{"formula": "Ti_6 cluster adsorbed on a freestanding MoS2 monolayer with a top-side S vacancy concentration of 1/16", "case": "lowest-lying isomer found, unreacted with the support", "xc": "PBEsol", "remark": "the same calculation in r2SCAN+rVV10 missed its lab check; rests on an intact structure that is metastable against reacting with the surface; the flat form isn't level", "energy per atom relative to the bulk metal [eV]": 1.00, "binding energy per atom against free atoms (positive if bound) [eV]": 4.83}
{"formula": "Ir_2/α-cristobalite SiO2(101) with 4.9 single Si–OH groups per nm²", "case": "lowest-lying isomer found, unreacted with the support", "xc": "r²SCAN+rVV10", "remark": "this method missed its lab check; rests on an intact structure that is metastable against reacting with the surface", "energy per atom relative to the bulk metal [eV]": 4.73, "binding energy per atom against free atoms (positive if bound) [eV]": 2.85}
{"formula": "2-atom Mo nanocluster on NH2- and H-functionalized Si(100)-(2×1) (one of each per dimer, all NH2 along one edge of the row)", "case": "lowest-energy isomer located, incl. any surface reaction", "xc": "r²SCAN+rVV10", "remark": "this method missed its lab check; may include a change of the surface itself; an atom lies within the surface; it reacts with the surface, and a lower structure may well be missing", "energy per atom relative to the bulk metal [eV]": 2.30, "binding energy per atom against free atoms (positive if bound) [eV]": 3.69}
{"formula": "Ta(110)-supported Pd4 cluster", "case": "lowest-lying isomer found, unreacted with the support", "xc": "RPBE", "remark": "the same calculation in r2SCAN+rVV10 missed its lab check; this method wrongly makes the bulk metal magnetic", "energy per atom relative to the bulk metal [eV]": -1.27}
{"formula": "Pd_2 on tetragonal W2N (β-Mo2N type), clean (001) surface", "case": "lowest-lying isomer found, unreacted with the support", "xc": "r²SCAN+rVV10", "remark": "this method missed its lab check; rests on an intact structure that is metastable against reacting with the surface; the slab's magnetism may be an artefact; this method wrongly makes the bulk metal magnetic; the flat form may be barely stable, or a saddle; the surface is metastable, as it has a lower form", "energy per atom relative to the bulk metal [eV]": 0.22}
{"formula": "a 2-atom Pd cluster on Cu(111)", "case": "lowest form found, unreacted with the surface", "xc": "r²SCAN+rVV10", "remark": "this method missed its lab check; this method wrongly makes the bulk metal magnetic", "energy per atom relative to the bulk metal [eV]": 0.71}
{"formula": "supported W_4 cluster on a single layer of WSe2", "case": "lowest-lying isomer found, unreacted with the support", "xc": "rev-vdW-DF2", "remark": "the same calculation in r2SCAN+rVV10 missed its lab check", "energy per atom relative to the bulk metal [eV]": 3.85, "binding energy per atom against free atoms (positive if bound) [eV]": 4.88}
{"formula": "a 5-atom Ag cluster on bare Ge(100), with buckled dimers (p(2×2))", "case": "lowest form found, unreacted with the surface", "xc": "rev-vdW-DF2", "remark": "the same calculation in r2SCAN+rVV10 missed its lab check", "energy per atom relative to the bulk metal [eV]": 0.40, "binding energy per atom against free atoms (positive if bound) [eV]": 2.37, "energy to split into adsorbed clusters of 3 and 2 atoms [eV]": 0.48}
{"formula": "Pt(111)-supported Rh6 cluster", "case": "lowest-lying isomer found, unreacted with the support", "xc": "r²SCAN+rVV10", "remark": "this method missed its lab check; the program warned about an electronic state; its magnetic state differs between methods", "energy per atom relative to the bulk metal [eV]": 0.88, "binding energy per atom against free atoms (positive if bound) [eV]": 4.90, "energy to split into adsorbed clusters of 4 and 2 atoms [eV]": 1.25, "energy to split into adsorbed clusters of 3 and 3 atoms [eV]": 1.13}
{"formula": "3-atom W cluster on chlorinated monoclinic HfO2(-111), with 2.3 terminal Cl and 6.9 bridging Cl per nm²", "case": "lowest-energy isomer located, incl. any surface reaction", "xc": "PBEsol", "remark": "the same calculation in r2SCAN+rVV10 missed its lab check; it reacts with the surface, and a lower structure may well be missing", "energy per atom relative to the bulk metal [eV]": 3.30, "binding energy per atom against free atoms (positive if bound) [eV]": 5.85}
{"formula": "InP(110)-supported Cu_6 cluster (bare support)", "case": "lowest-lying isomer found, unreacted with the support", "xc": "PBEsol", "remark": "the same calculation in r2SCAN+rVV10 missed its lab check; may include a change of the surface itself; an atom lies within the surface; rests on an intact structure that is metastable against reacting with the surface", "energy per atom relative to the bulk metal [eV]": 0.80, "binding energy per atom against free atoms (positive if bound) [eV]": 3.28, "energy to split into adsorbed clusters of 4 and 2 atoms [eV]": 0.00, "energy to split into adsorbed clusters of 3 and 3 atoms [eV]": 0.64}
{"formula": "6-atom iridium cluster supported on β-Si3N4(10-10) bearing 4.5 NH2 and 4.5 NH per square nanometre", "case": "lowest-lying isomer found, unreacted with the support", "xc": "r²SCAN+rVV10", "remark": "this method missed its lab check; may include a change of the surface itself; an atom lies within the surface", "energy per atom relative to the bulk metal [eV]": 2.80, "binding energy per atom against free atoms (positive if bound) [eV]": 4.78}